First-principles data

Crystal  Symmetry  Case  Theory  Remark  Result
VCu2NaSe4  #111  -  vdW-DF3-opt1  doubtful: it includes the strain energy of another functional's geometry  ΔH_f -0.5 eV/atom
BiAlMg2O6  #146  biaxially strained by +0.8% in the (0001) plane  HSE06  -  cell volume per atom 11 Å^3/atom
VSrF6  #225  -  LAK  -  mean density of states in a window of roughly ±0.2 eV centred on E_F 0.994 states/eV per atom; spin polarization P close to the Fermi level 100 %; largest on-site spin moment 0.998 μ_B
Ac2MnO4  #139  -  PBEsol  -  cell volume per atom 14 Å^3/atom
LiAg2SbS4  #121  -  PET-OMAD-S+D3(BJ) (machine-learned potential)  without LO-TO splitting  top zone-centre optical mode 389 cm⁻¹
Sr2RuS4  I4/mmm  -  OFR2  -  cell volume per atom 22 Å^3/atom
AgAsSe  P21/m  -  HSE06  -  theoretical band gap 0.0 eV
AgNCO  P-1  -  PBEsol+D3(BJ)  -  ΔH_f 0.4 eV/atom
SnCdTlKTe4  #23  -  PET-OMat-S (machine-learned potential)  -  ΔH_f -0.5 eV/atom
AgSrBaAs  #216  -  AM05  without LO-TO splitting  top zone-centre optical mode 112 cm⁻¹
Ge2Te  #12  -  PBEsol  -  ΔH_f 0.1 eV/atom
WMgCd2O6  #14  lattice parameters set to Ca2MgWO6 values  HSE06  -  50th-percentile optical transition energy 7.447 eV